According to r²SCAN, rock salt CrN(001) surface (Fm-3m, no. 225) (4.1-Å-thick slab) (remark: not the ground state; doubtful) has a N(E) within ~0.2 eV of E$_F$ of 0.553 states/eV per atom and a highest spin moment of any atom of 3.045 μB.
According to GGA-PBEsol, HfCo$_2$Ga$_5$ (I4/mmm, no. 139) has a N(E) within ~0.2 eV of E$_F$ of 0.462 states/eV per atom, a DOS spin polarization near E$_F$ of 2.82 %, a Voigt–Reuss–Hill shear modulus of 76.88 GPa, a Hill Young's modulus E$_H$ of 194.2 GPa, a second-order elastic constant C$_{11}$ of 230.8 GPa and a second-order elastic constant C$_{12}$ of 82.85 GPa.